{"formula": "orthorhombic YbCoNiSi2", "sg": "F222, No. 22", "xc": "TM", "remark": "doubtful: it includes the strain energy of another functional's geometry", "ΔH_mix relative to YbNi2Si2 (I4/mmm) and YbCo2Si2 (I4/mmm) [meV/atom]": 15.13}
{"formula": "Yb2Co3NiSi4", "sg": "C222", "xc": "HSEsol", "remark": "doubtful: it includes the strain energy of another functional's geometry", "ΔH_mix relative to YbNi2Si2 (I4/mmm) and YbCo2Si2 (I4/mmm) [meV/atom]": 4.517}
{"formula": "orthorhombic Yb2CoNi3Si4", "sg": "C222, No. 21", "xc": "r2SCAN", "remark": "doubtful", "ΔH_mix relative to YbNi2Si2 (I4/mmm) and YbCo2Si2 (I4/mmm) [meV/atom]": 1.198}